First-principles data

[r2SCAN] amorphous oxide of In and Zn in the atomic ratio 1:3, O atom (bonded to 2 In and 1 Zn; to 3 In and 1 Zn without the defect; 1.34 Å from the defect) at interstitial H (charge +1; as a hydroxyl; nearest metals Zn at 2.4 Å, Zn at 2.5 Å, In at 2.6 Å, In at 2.7 Å and In at 2.7 Å) (remark: not checked against measurements; a learned potential made the glass; without the cell's charged background, about 0.2 eV higher per unit of positive charge; with the core hole its sign may differ): ΔEB(O 1s, initial state) with respect to the pristine-film O average = 0.04 eV, initial-state O 1s core-level binding energy shift relative to the same atom in the defect-free structure = 0.00 eV
[r2SCAN] amorphous oxide of In and Ga in the atomic ratio 1:2, O atom (neighbours Ga at 1.83 Å (which has 4 O), In at 2.12 Å (5 O), In at 2.17 Å (5 O); 2.51 Å from the defect) at an O vacancy holding one H (charge +1; as H on metal; the missing O was bonded to 2 In and 1 Ga; nearest metals Ga at 1.7 Å, In at 2.1 Å, In at 2.3 Å, Ga at 3.4 Å and Ga at 3.5 Å) (remark: not checked against measurements; a learned potential made the glass; without the cell's charged background, about 0.2 eV higher per unit of positive charge; with the core hole its sign may differ): ΔEB(O 1s, initial state) with respect to the pristine-film O average = 0.31 eV, initial-state O 1s core-level binding energy shift relative to the same atom in the defect-free structure = 0.82 eV
[r2SCAN] amorphous oxide of Ga and Zn in the atomic ratio 5:1, O atom (bonded to 3 Ga; 3.46 Å from the defect) at interstitial H (charge -1; as H on metal; nearest metals Ga at 1.6 Å, Ga at 2.7 Å, Ga at 3.2 Å, Ga at 3.2 Å and Zn at 3.4 Å) (remark: not checked against measurements; a learned potential made the glass; usually not the lowest form at this charge; includes a lasting rearrangement of the glass; without the cell's charged background, about 0.2 eV higher per unit of positive charge; with the core hole its sign may differ): ΔEB(O 1s, initial state) with respect to the pristine-film O average = -0.48 eV, initial-state O 1s core-level binding energy shift relative to the same atom in the defect-free structure = -0.18 eV
[r2SCAN] amorphous Ga-Zn oxide (Ga:Zn = 2:1), O atom (bonded to 1 Ga and 3 Zn; 2.84 Å from the defect) at an O vacancy holding one H (charge +1; as H on metal; the missing O was bonded to 2 Ga and 2 Zn; nearest metals Zn at 1.9 Å, Ga at 1.9 Å, Zn at 2.4 Å, Ga at 2.4 Å and Zn at 3.4 Å) (remark: not checked against measurements; a learned potential made the glass; without the cell's charged background, about 0.2 eV higher per unit of positive charge; with the core hole its sign may differ): ΔEB(O 1s, initial state) with respect to the pristine-film O average = 0.23 eV, initial-state O 1s core-level binding energy shift relative to the same atom in the defect-free structure = 0.26 eV